DFT results

W(110) (clean surface), reaction [C3H4F3S]* + MoCl5 → Cl* + [C3H4F3S]MoCl4 at a full inhibitor layer of CF3C2H4SH (bound by CF3C2H4SH → C3H4SF3* + ½ H2; 6.1 per nm²), lateral cell area 1.48 nm², under 10 Pa of gas by transition-state theory on optB88-vdW//r2SCAN+rVV10 (remark: not checked against measurements; from a constrained structure, not a true saddle; the final products' energy is unknown; the top may be a constrained point on the way into the layer; with estimated vibrations) → lg(r_net / s⁻¹) per site, competing pathways excluded, T = 250 °C -58.1, lg(r_net / s⁻¹) per site, competing pathways excluded, T = 400 °C -45.5, lg(r_net / s⁻¹) per site, competing pathways excluded, T = 550 °C -37.4
Ru(0001) (clean surface), reaction [C2H5S]* + Hf(NMe2)4 → NMe2* + [C2H5S]Hf(NMe2)3 (Hf(NMe2)4 = tetrakis(dimethylamido)hafnium) at a full inhibitor layer of diethyl disulfide (bound by Et2S2 → 2 C2H5S*; 2.5 per nm²), lateral cell area 1.57 nm², under 10 Pa of gas by transition-state theory on r2SCAN+rVV10 (remark: not checked against measurements; from a constrained structure, not a true saddle; the separated products may be too high; with estimated vibrations) → lg(r_net / s⁻¹) per site, competing pathways excluded, T = 150 °C -20.4, lg(r_net / s⁻¹) per site, competing pathways excluded, T = 250 °C -16.6, lg(r_net / s⁻¹) per site, competing pathways excluded, T = 350 °C -14.9
non-crystalline HfO2 with 6.7 surface OH groups per square nanometer, reaction OctSH → C8H17S* + H* (by S-H scission; OctSH = 1-octanethiol), lateral cell area 2.39 nm², under 10 Pa of gas by transition-state theory on HSE06-D3(BJ)//r2SCAN+rVV10 (remark: r2SCAN+rVV10 missed its lab check on sticking probabilities; one patch of a glass that a learned potential made; the product can fall back, so it assumes a further step that takes 1 s; the product is barely a minimum; with estimated vibrations) → lg(r_net / s⁻¹) per site, competing pathways excluded, T = 150 °C -4.5, lg(r_net / s⁻¹) per site, competing pathways excluded, T = 250 °C -3.8, lg(r_net / s⁻¹) per site, competing pathways excluded, T = 350 °C -5.2, lg(r_net / s⁻¹) per site, competing pathways excluded, T = 450 °C -6.7
clean TiN(100) surface, reaction Mo(CO)6 → Mo(CO)5* + CO* at a full inhibitor layer of bis(dimethylamino)dimethylsilane (bound by SiMe2(NMe2)2 → SiC4H12N* + C2H6N*; 1.1 per nm²), less one molecule per cell,, lateral cell area 1.78 nm², under 10 Pa of gas by transition-state theory on optB88-vdW//r2SCAN+rVV10 (remark: not checked against measurements; from a constrained structure, not a true saddle; its electronic state is in doubt; the product can fall back, so it assumes a further step that takes 1 s; with estimated vibrations) → lg(r_net / s⁻¹) per site, competing pathways excluded, T = 150 °C 4.1, lg(r_net / s⁻¹) per site, competing pathways excluded, T = 250 °C 3.6, lg(r_net / s⁻¹) per site, competing pathways excluded, T = 350 °C 1.0
Cu(111) (clean surface), reaction Ru(dmpd)2 → C14H21Ru* + H* (by C-H scission; Ru(dmpd)2 = bis(2,4-dimethylpentadienyl)ruthenium), lateral cell area 1.48 nm², under 10 Pa of gas by transition-state theory on rev-vdW-DF2//r2SCAN+rVV10 (remark: this method missed its lab check on sticking probabilities; assumes that the H is carried off) → lg(r_net / s⁻¹) per site, competing pathways excluded, T = 150 °C -4.4, lg(r_net / s⁻¹) per site, competing pathways excluded, T = 250 °C -3.7, lg(r_net / s⁻¹) per site, competing pathways excluded, T = 350 °C -3.2, lg(r_net / s⁻¹) per site, competing pathways excluded, T = 450 °C -2.8
α-cristobalite SiO2(101) with 4.9 NH2 per nm², reaction Mo(CO)6 → Mo(CO)5* + CO, 1.63 nm² cell, gas at 10 Pa by transition-state theory on HSE06-D3(BJ)//r2SCAN+rVV10 (remark: r2SCAN+rVV10 missed its lab check on sticking probabilities; the slab has a lower form; the surface is metastable, as it has a lower form) → lg(r_net / s⁻¹) per site, competing pathways excluded, T = 150 °C -7.7, lg(r_net / s⁻¹) per site, competing pathways excluded, T = 250 °C -6.2, lg(r_net / s⁻¹) per site, competing pathways excluded, T = 350 °C -5.2, lg(r_net / s⁻¹) per site, competing pathways excluded, T = 450 °C -4.5